Compound & Case & Method & Remark & Result \\
\hline
surface reaction C5H4(C2H5)* + O* → cyclo[C(CH$_2$CH$_2$)CHCHCHCH]* + OH* on the (10$\bar{1}$1) facet of Ru & - & harmonic transition-state theory on rev-vdW-DF2 & this method missed its lab check on barriers & log10 of the forward rate constant in s⁻¹ (200 °C, per site at unit coverages) -1.7; log10 of the forward rate constant in s⁻¹ (300 °C, per site at unit coverages) 0.8; log10 of the forward rate constant in s⁻¹ (400 °C, per site at unit coverages) 2.6; log10 of the backward rate constant in s⁻¹ (300 °C, per site at unit coverages) 3.3 \\
bare Ru(0001) versus methylated amorphous SiO2 (a model of SiOCH), with 2.8 Si-CH3 and 1.4 OH per nm² & initial uptake of tricarbonyl(1,3-cyclohexadiene)ruthenium after the inhibitor butanal (100 Pa; a full layer wherever it stays), precursor at 10 Pa & transition-state theory on rev-vdW-DF2//r²SCAN+rVV10 (no better than guessing on published processes) & this method missed its lab check on sticking probabilities; first steps on ideal surfaces, not a film's selectivity; one patch of a glass that a learned potential made; the limits are for a further step that takes 1 s or no time; the slab may have a lower form; this approach missed its lab check on selectivity; uptake on Ru(0001) may be too high & lower limit of log10 of the uptake rate on Ru(0001) over that on SiOCH (150 °C) -0.4; lower limit of log10 of the uptake rate on Ru(0001) over that on SiOCH (250 °C) -0.6; lower limit of log10 of the uptake rate on Ru(0001) over that on SiOCH (350 °C) -0.7; upper limit of log10 of the uptake rate on Ru(0001) over that on SiOCH (150 °C) 2.0; upper limit of log10 of the uptake rate on Ru(0001) over that on SiOCH (250 °C) 1.2; upper limit of log10 of the uptake rate on Ru(0001) over that on SiOCH (350 °C) 0.6 \\
β-N$_4$Si$_3$ & phosphorus atom occupying a nitrogen lattice site ($\mathrm{P_{N}}$), 3-fold Si-coordinated N site, mean distance 1.74 Å, total magnetic moment 1 μB for q = +1 and 0 μB for q = 0, metastable configuration for q = +1 & HSE06 + one-dimensional multiphonon theory & one charge is never the lowest (negative U); one vibration describes it poorly; from an extrapolated curve; such values missed their lab check badly, and real capture can be far faster & direct multiphonon capture cross-section at 300 K (hole capture at charge 0) 9.4e-15 cm²; direct multiphonon capture cross-section at 150 K (hole capture at charge 0) 1.4e-14 cm²; direct multiphonon capture cross-section at 450 K (hole capture at charge 0) 7.2e-15 cm²; direct multiphonon capture coefficient at 300 K (hole capture at charge 0) 1.1e-07 cm³/s; activation energy of the capture cross-section near 300 K (hole capture at charge 0) -0.02 eV \\
amorphous phase of In-Ga-Zn-O with 1:2:1 cation stoichiometry & O atom (of a hydroxyl; neighbours Ga at 1.95 Å (which has 3 O), In at 2.14 Å (6 O); H at 1.008 Å; 1.01 Å from the defect) at interstitial H (charge -1; as a hydroxyl; nearest metals Ga at 2.4 Å, In at 2.5 Å, Ga at 2.8 Å, Ga at 2.9 Å and In at 3.0 Å) & r²SCAN ΔSCF & a learned potential made the glass; it may ionize in a larger cell; metals trap two of the electrons, and in HSE06 such forms are almost never as stable as charge +1; includes a lasting rearrangement of the glass; without the cell's charged background, about 0.2 eV higher per unit of positive charge & core-level O 1s binding-energy shift (relative to its element's mean in the defect-free film) 0.71 eV \\
SiO$_2$ (amorphous, dried, strained exposed Si, 1.4 free OH/nm²) & reaction PCl3 → PCl2* + Cl* (opening one of the surface's Si-O bonds), lateral cell area: 1.45 nm² & rev-vdW-DF2//r²SCAN+rVV10 & r2SCAN+rVV10 missed its lab check on barriers; one patch of a glass that a learned potential made; the slab has a lower form & activation barrier (from the adsorbed state) 0.50 eV; transition-state energy (relative to the separated reactants) -0.03 eV \\
nitrogen interstitial impurity at the Σ75 asymmetric boundary in bcc molybdenum ((3 $\bar{4}$ 0)/(2 $\bar{1}$1 10), 52.2° misorientation) & site ranked 47 of 147 by stability with a machine-learned interatomic potential (1 = most stable), 0.67 solute atoms/nm² & r²SCAN & - & shortest N-Mo distance 2.04 Å; Bader charge of the N solute -1.45 e; Voronoi volume of the N solute 11.5 Å³ \\
clean AlN(10$\bar{1}$0) surface & etch step CH3Cl(g) → CH3 (on 1 Al and 1 N) + Cl (on 1 Al) (CH3Cl breaking its C-Cl bond), periodic slab with a lateral area of 0.93 nm² & r²SCAN+rVV10 & - & highest occupied level of the slab (before the step, relative to vacuum) -5.85 eV; lowest unoccupied level of the slab (before the step, relative to vacuum) -2.73 eV; change in the cell's outward dipole (at the transition state, from the surface before the step) 0.09 e Å \\
bare TiO$_2$ rutile (110) surface & surface O atom (bonded to 3 Ti, and to Hf of the adsorbate; 1.1 Å below the adsorbate-free surface's top heavy atom) beside the adsorbed product of the step Hf(NMe2)4 → Hf(NMe2)3* + NMe2*, surface concentration Γ = 0.87 nm⁻² & PBEsol ΔSCF on r²SCAN+rVV10 geometries & its lab check passed, but had no case like this; the product may have lower forms & core-level O 1s binding energy (from the vacuum level of the adsorbate-free surface, calibrated to one measured line) 536.32 eV; core-level O 1s binding-energy shift (relative to the substrate's own line) 0.20 eV \\